Calculations on Ba2InNbO6 [Fm-3m, No. 225] with r²SCAN yield a DOS effective mass of electrons m_de of 6.27 m_0, a hole density-of-states effective mass of 7.11 m_0, a minimum energy separation to the next conduction band for states near the CBM of 0.15 eV, a smallest principal value of the conduction-band effective mass tensor of 2.50 m_0, a heaviest principal electron mass of 2.50 m_0 and a magnitude of the exchange splitting of the conduction band edge of 0.00 eV.
With r²SCAN, we obtain for the (110) surface plane of TiOF [P4/mmm, No. 123] a WF of 2.9 eV.
Calculations on Y3Pd2Ag3 [Cmcm, No. 63] (no spin) with r2SCAN+rVV10 yield a ΔH_f of -0.5 eV/atom.
With PBEsol, we obtain for the (010) surface plane of TiW2Re [Immm, No. 71] a γ_surf of 3.3 J/m^2.